yttrium-doped wurtzite AlN (16.7% of cation sites), (0001) film, biaxial strain ε = -2%, one Al40Y8N48 quasirandom cell, no domain walls by DFT-r2SCAN (remark: the same calculation in r2SCAN+rVV10 missed its lab check) -> substrate-clamped piezoelectric constant d33,f in the out-of-plane direction 4.03 pm/V
HfO2:Mg (Pca2₁, 3.12% cation-site substitution, 1.56% of O sites vacant for charge balance), (111)-oriented film, ε = +2% (biaxial), one Hf31MgO63 special quasirandom structure, monodomain, x1 along the long cell axis, x3 along P referenced to fluorite by DFT-r2SCAN (remark: not checked against measurements) -> substrate-clamped piezoelectric constant d33,f in the out-of-plane direction -0.76 pm/V
scandium-doped wurtzite AlN (25% of cation sites), (0001) film, biaxial strain ε = +1%, one Al36Sc12N48 quasirandom cell, no domain walls by DFT-PBEsol (remark: not checked against measurements) -> substrate-clamped piezoelectric constant d33,f in the out-of-plane direction 13.73 pm/V
HfO2:Y (Pca2₁, 6.25% cation-site substitution, 1.56% of O sites vacant for charge balance), (001)-oriented film, ε = 0% (biaxial), one Hf30Y2O63 special quasirandom structure, monodomain, x1 along the long cell axis, x3 along P referenced to fluorite by DFT-PBEsol (remark: not checked against measurements) -> substrate-clamped piezoelectric constant d33,f in the out-of-plane direction -3.35 pm/V
polar Pca2₁ phase of ZrO2 with 6.25 cat.% Al and 6.25 cat.% Ta, (001)-oriented film, ε = -2% (biaxial), one Zr28Al2Ta2O64 special quasirandom structure, monodomain, x1 along the long cell axis, x3 along P referenced to fluorite by DFT-PBEsol (remark: not checked against measurements; functionals disagree widely) -> substrate-clamped piezoelectric constant d33,f in the out-of-plane direction -2.62 pm/V
polar orthorhombic (Pca21) Hf0.5Zr0.5O2 with Ce on 6.25% of the cation sites, (001) film at +2% biaxial strain, one quasi-random Hf15Zr15Ce2O64 cell, single domain, axis 1 the long one and 3 along the polarization as counted from fluorite by DFT (LDA) (remark: not checked against measurements) -> substrate-clamped piezoelectric constant d33,f in the out-of-plane direction -6.61 pm/V
polar orthorhombic (Pca21) HfO2 with La on 6.25% of the cation sites and Nb on 6.25% of the cation sites, (001) film at -2% biaxial strain, one quasi-random Hf28La2Nb2O64 cell, single domain, axis 1 the long one and 3 along the polarization as counted from fluorite by DFT-PBEsol (remark: not checked against measurements) -> substrate-clamped piezoelectric constant d33,f in the out-of-plane direction -2.33 pm/V
aluminum- and silicon-doped Pca2_1 Hf0.5Zr0.5O2 with the two dopants on 6.25% and 3.12% of the cation sites respectively and 1.56% of the O sites vacant for charge compensation, 0 GPa, Zr15Hf14Al2SiO63 quasirandom supercell, single configuration, single domain, 1-axis on the long axis, 3-axis on the polarization vector as defined from cubic fluorite by r2SCAN+rVV10 (remark: not checked against measurements; the polar phase is strongly distorted) -> effective d33,f of a film clamped by its substrate, along c -4.53 pm/V
ZrO2:Lu (Pca2₁, 6.25% cation-site substitution, 1.56% of O sites vacant for charge balance), (001)-oriented film, ε = 0% (biaxial), one Zr30Lu2O63 special quasirandom structure, monodomain, x1 along the long cell axis, x3 along P referenced to fluorite by DFT-r2SCAN (remark: not checked against measurements) -> substrate-clamped piezoelectric constant d33,f in the out-of-plane direction -3.28 pm/V
Mg-Ta co-doped wurtzite AlN with 25% Mg and 12.5% Ta on the cation sites, (0001) film, biaxial strain ε = -3%, one Al30Mg12Ta6N48 quasirandom cell, no domain walls by DFT-PBEsol (remark: the same calculation in r2SCAN+rVV10 missed its lab check) -> substrate-clamped piezoelectric constant d33,f in the out-of-plane direction 4.54 pm/V
polar orthorhombic (Pca21) HfO2 with Ba on 3.12% of the cation sites and compensating vacancies on 1.56% of the O sites, (111) film at -3% biaxial strain, one quasi-random Hf31BaO63 cell, single domain, axis 1 the long one and 3 along the polarization as counted from fluorite by DFT (LDA) (remark: not checked against measurements) -> substrate-clamped piezoelectric constant d33,f in the out-of-plane direction -3.51 pm/V
magnesium-doped wurtzite ZnO (33.3% of cation sites), (0001) film, biaxial strain ε = +3%, one Zn32Mg16O48 quasirandom cell, no domain walls by DFT (LDA) (remark: the same calculation in r2SCAN+rVV10 missed its lab check) -> substrate-clamped piezoelectric constant d33,f in the out-of-plane direction 17.73 pm/V
boron-doped wurtzite AlN (16.7% of cation sites), (0001) film, biaxial strain ε = -3%, one Al40B8N48 quasirandom cell, no domain walls by r2SCAN+rVV10 (remark: this method missed its lab check; linear only in small strains; functionals disagree widely) -> substrate-clamped piezoelectric constant d33,f in the out-of-plane direction -1.03 pm/V
polar o-ZrO2 with 12.5% of the cations replaced by Ti, 0 GPa, Zr28Ti4O64 quasirandom supercell, single configuration, single domain, 1-axis on the long axis, 3-axis on the polarization vector as defined from cubic fluorite by DFT-PBEsol (remark: not checked against measurements) -> effective d33,f of a film clamped by its substrate, along c -7.77 pm/V
HfO2:Sr (Pca2₁, 6.25% cation-site substitution, 3.12% of O sites vacant for charge balance), (111)-oriented film, ε = 0% (biaxial), one Hf30Sr2O62 special quasirandom structure, monodomain, x1 along the long cell axis, x3 along P referenced to fluorite by DFT (LDA) (remark: not checked against measurements) -> substrate-clamped piezoelectric constant d33,f in the out-of-plane direction -2.52 pm/V
o-HfO2 (Pca2₁, polar) with 3.12% of O sites vacant and uncompensated, single-domain (001)-oriented film, 0% biaxial strain, Hf32O62 supercell, axis 1 along the long axis, axis 3 along the polarization referenced to fluorite by DFT-r2SCAN (remark: not checked against measurements) -> substrate-clamped piezoelectric constant d33,f in the out-of-plane direction -3.91 pm/V